* amorphous In-Ga-Zn oxide (In:Ga:Zn = 3:2:1), O atom (bonded to 3 In; 3.63 Å from the defect) at interstitial H (charge -1; as H on metal; nearest metals In at 1.8 Å, In at 1.9 Å, In at 2.7 Å, In at 3.0 Å and Zn at 3.2 Å): LAK on r2SCAN geometries (remark: such values missed their lab check; a learned potential made the glass; usually not the lowest form at this charge) quadrupole coupling C_Q of ¹⁷O 4.91 MHz
* amorphous indium gallium zinc oxide with an atomic ratio of In:Ga:Zn = 4:2:3, O atom (bonded to 4 In; 2.92 Å from the defect) at an O vacancy (charge +2; the missing O was bonded to 1 In, 1 Ga and 1 Zn; nearest metals In at 2.3 Å, Zn at 2.7 Å, Zn at 2.7 Å, Ga at 3.2 Å and Ga at 3.4 Å): r2SCAN (remark: such values missed their lab check; a learned potential made the glass; includes a lasting rearrangement of the glass) quadrupole coupling C_Q of ¹⁷O 2.91 MHz, field-gradient asymmetry η 0.74
* a-In-Zn-O (cation ratio In:Zn = 5:1), O atom (bonded to 2 In and 2 Zn; 2.96 Å from the defect) at interstitial H (charge -1; as a hydroxyl; nearest metals Zn at 2.3 Å, Zn at 2.6 Å, In at 2.7 Å, In at 2.7 Å and In at 3.0 Å): HSE06 on r2SCAN geometries (remark: such values missed their lab check; a learned potential made the glass; it may ionize in a larger cell; metals trap two of the electrons, and in HSE06 such forms are almost never as stable as charge +1; includes a lasting rearrangement of the glass) quadrupole coupling C_Q of ¹⁷O -1.69 MHz
* amorphous In-Zn oxide (In:Zn = 1:5), O atom (bonded to 4 Zn at 1.92 to 2.06 Å), defect-free, quenched sample 6: LAK on r2SCAN geometries (remark: such values missed their lab check; a learned potential made the glass; the sign means little, as η is near 1) quadrupole coupling C_Q of ¹⁷O -2.08 MHz
* amorphous indium gallium zinc oxide with an atomic ratio of In:Ga:Zn = 2:3:1, O atom (bonded to 2 In and 1 Ga; 3.86 Å from the defect) at an O vacancy holding two H (charge 0; as two H on metals; the missing O was bonded to 1 In and 2 Ga; nearest metals Ga at 1.8 Å, In at 2.2 Å, Ga at 2.4 Å, Ga at 3.4 Å and Ga at 3.8 Å): HSE06 on r2SCAN geometries (remark: such values missed their lab check; a learned potential made the glass) quadrupole coupling C_Q of ¹⁷O 5.13 MHz
* a-Ga-Zn-O (cation ratio Ga:Zn = 2:1), O atom (bonded to 3 Ga; 3.46 Å from the defect) at an O vacancy (charge 0; the missing O was bonded to 2 Ga and 1 Zn; nearest metals Zn at 1.3 Å, Ga at 1.6 Å, Ga at 2.8 Å, Ga at 3.2 Å and Ga at 3.5 Å): LAK on r2SCAN geometries (remark: such values missed their lab check; a learned potential made the glass; includes a lasting rearrangement of the glass) quadrupole coupling C_Q of ¹⁷O 5.70 MHz
* a-In-Zn-O (cation ratio In:Zn = 2:1), O atom (bonded to 2 In and 2 Zn; 3.45 Å from the defect) at an O vacancy holding one H (charge +1; as H on metal; the missing O was bonded to 2 In and 1 Zn; nearest metals Zn at 1.8 Å, In at 2.1 Å, In at 2.6 Å, In at 3.7 Å and Zn at 3.8 Å): HSE06 on r2SCAN geometries (remark: such values missed their lab check; a learned potential made the glass; includes a lasting rearrangement of the glass; the sign means little, as η is near 1) quadrupole coupling C_Q of ¹⁷O -2.79 MHz
* a-In-Zn-O (cation ratio In:Zn = 1:1), O atom (bonded to 1 In and 2 Zn; 2.96 Å from the defect) at interstitial H (charge +1; as a hydroxyl; nearest metals Zn at 2.5 Å, Zn at 2.6 Å, Zn at 2.6 Å, In at 2.6 Å and In at 2.8 Å): HSE06 on r2SCAN geometries (remark: such values missed their lab check; a learned potential made the glass) quadrupole coupling C_Q of ¹⁷O 4.49 MHz
* a-In-Zn-O (cation ratio In:Zn = 1:3), O atom (bonded to 1 In and 3 Zn; 3.89 Å from the defect) at an O vacancy (charge +2; the missing O was bonded to 1 In and 3 Zn; nearest metals Zn at 2.3 Å, In at 2.3 Å, Zn at 2.6 Å, Zn at 2.7 Å and Zn at 2.7 Å): HSE06 on r2SCAN geometries (remark: such values missed their lab check; a learned potential made the glass) quadrupole coupling C_Q of ¹⁷O 1.37 MHz
* a-In-Ga-O (cation ratio In:Ga = 1:2), O atom (bonded to 1 In and 2 Ga; 3.00 Å from the defect) at interstitial H (charge -1; as H on metal; nearest metals Ga at 1.7 Å, In at 2.1 Å, Ga at 2.5 Å, Ga at 3.1 Å and Ga at 3.4 Å): HSE06 on r2SCAN geometries (remark: such values missed their lab check; a learned potential made the glass; usually not the lowest form at this charge) quadrupole coupling C_Q of ¹⁷O 4.27 MHz
* a-In-Ga-O (cation ratio In:Ga = 1:1), O atom (neighbours Ga at 1.86 Å (which has 4 O), Ga at 1.96 Å (4 O), In at 2.06 Å (6 O); 3.01 Å from the defect) at an O vacancy with one H 2.1 Å away (charge -1; as H on metal; the missing O was bonded to 2 In and 1 Ga; the metals nearest to the vacant site are Ga at 1.6 Å, In at 2.0 Å, In at 2.2 Å, In at 3.7 Å and Ga at 3.7 Å): r2SCAN (remark: such values missed their lab check; a learned potential made the glass; it may ionize in a larger cell; metals trap two of the electrons, and in HSE06 such forms are almost never as stable as charge +1) quadrupole coupling C_Q of ¹⁷O 5.84 MHz, field-gradient asymmetry η 0.28
* amorphous In-Ga-Zn oxide (In:Ga:Zn = 5:1:6), O atom (bonded to 2 In and 2 Zn; 2.96 Å from the defect) at an O vacancy (charge 0; the missing O was bonded to 1 In and 2 Zn; nearest metals In at 1.3 Å, Zn at 1.7 Å, Zn at 2.7 Å, Zn at 2.8 Å and Zn at 3.2 Å): HSE06 on r2SCAN geometries (remark: such values missed their lab check; a learned potential made the glass; includes a lasting rearrangement of the glass; the sign means little, as η is near 1) quadrupole coupling C_Q of ¹⁷O 4.21 MHz
* amorphous indium gallium zinc oxide with an atomic ratio of In:Ga:Zn = 2:1:3, O atom (bonded to 2 In and 1 Ga; 2.96 Å from the defect) at interstitial H (charge -1; as H on metal; nearest metals Zn at 1.7 Å, In at 1.9 Å, Zn at 2.9 Å, Zn at 3.4 Å and Ga at 3.5 Å): LAK on r2SCAN geometries (remark: such values missed their lab check; a learned potential made the glass; usually not the lowest form at this charge; includes a lasting rearrangement of the glass) quadrupole coupling C_Q of ¹⁷O 4.15 MHz
* a-Ga-Zn-O (cation ratio Ga:Zn = 1:1), O atom (bonded to 1 Ga and 2 Zn; 3.36 Å from the defect) at an O vacancy (charge 0; the missing O was bonded to 2 Ga and 1 Zn; nearest metals Zn at 1.5 Å, Ga at 1.6 Å, Ga at 2.5 Å, Zn at 3.0 Å and Ga at 3.3 Å): LAK on r2SCAN geometries (remark: such values missed their lab check; a learned potential made the glass) quadrupole coupling C_Q of ¹⁷O 5.20 MHz
* amorphous indium gallium zinc oxide with an atomic ratio of In:Ga:Zn = 10:1:1, O atom (bonded to 2 In and 1 Ga; 2.83 Å from the defect) at an O vacancy holding one H (charge +1; as H on metal; the missing O was bonded to 3 In and 1 Ga; nearest metals Ga at 1.9 Å, In at 2.3 Å, In at 2.5 Å, In at 2.8 Å and In at 3.5 Å): LAK on r2SCAN geometries (remark: such values missed their lab check; a learned potential made the glass) quadrupole coupling C_Q of ¹⁷O -3.06 MHz
* a-In-Zn-O (cation ratio In:Zn = 1:2), O atom (bonded to 2 In and 2 Zn; to 2 In and 1 Zn without the defect; 3.19 Å from the defect) at an O vacancy (charge +2; the missing O was bonded to 2 In and 2 Zn; nearest metals Zn at 2.2 Å, In at 2.5 Å, In at 2.6 Å, Zn at 2.7 Å and Zn at 3.1 Å): r2SCAN (remark: such values missed their lab check; a learned potential made the glass; the sign means little, as η is near 1) quadrupole coupling C_Q of ¹⁷O 2.74 MHz, field-gradient asymmetry η 0.93